## CaMg6ZnO8 (P4/mmm), Li_i^{×} defect, supercell size: 32 atoms, reference: pure elements
LAK results
remark: doubtful: it includes the strain energy of another functional's geometry
formation energy: 4.3 eV

## AuAg14Bi (Amm2), neutral Bi-on-Ag antisite (site 5 of 7), 32-atom cell, from the pure elements
r2SCAN-L results
remark: doubtful: it includes the strain energy of another functional's geometry
formation energy: 0.6 eV

## TiPdNi4 (F-43m), C_i^{×} defect, supercell size: 24 atoms, reference: pure elements
HSE06 results
remark: doubtful: it includes the strain energy of another functional's geometry
formation energy: 1.6 eV

## Rb2O (R-3m), neutral H interstitial, 24-atom cell, Rb-rich
PBEsol results
formation energy: -1.2 eV

## ZrTi3Sb2P2 (P3m1), neutral Ti vacancy (site 2 of 3), 32-atom cell, from the pure elements
PBEsol results
formation energy: 3.3 eV

## AuAsO3 (C2/m), neutral F interstitial, 30-atom cell, from the pure elements
SevenNet-l3i5 (machine-learned potential) results
formation energy: -0.9 eV

## SrTe2 (I4/mcm), V_Te^{×} defect, in the tellurium-rich limit, using a cell of 48 atoms
r²SCAN results
formation energy: 1.0 eV

## KTaS5 (P21/c), neutral S vacancy (site 5 of 10), 56-atom cell, from the pure elements
r2SCAN+SOC results
remark: doubtful: it includes the strain energy of another functional's geometry
formation energy: 0.5 eV

## AuNiBi2 (P-3m1), V_Bi^{×} defect, supercell size: 36 atoms, reference: pure elements
mBEEF results
remark: doubtful: it includes the strain energy of another functional's geometry
formation energy: 1.6 eV

## Ir3PtAl4 (P4/mmm), V_Al^{×} defect (13-fold site), supercell size: 32 atoms, reference: pure elements
optB88-vdW results
remark: doubtful: it includes the strain energy of another functional's geometry
formation energy: 1.8 eV

## Hf2ZrGeO8 (I-42m), V_O^{×} defect (3-fold site), supercell size: 24 atoms, reference: pure elements
PBEsol results
formation energy: 6.2 eV

## HfTiMoCo (F-43m), neutral Ti vacancy, 32-atom cell, from the pure elements
PBEsol results
formation energy: 4.7 eV

## Rh3Al (P4/mbm), neutral Rh-on-Al antisite, 32-atom cell, Al-rich
MACE-MPA-0 (machine-learned potential) results
formation energy: 3.0 eV

## CaRhCu4 (F-43m), neutral Ca vacancy, 24-atom cell, from the pure elements
r²SCAN results
formation energy: 3.0 eV

## ordered Ga0.25Al0.75Sb (I-42m), V_Sb^{×} defect, supercell size: 32 atoms, reference: pure elements
r²SCAN results
remark: doubtful
formation energy: 3.5 eV

## Pb4Sn3S6Se (Cm), neutral Pb vacancy (site 1 of 4), 42-atom cell, from the pure elements
PET-OMAD-S (machine-learned potential) results
formation energy: 1.0 eV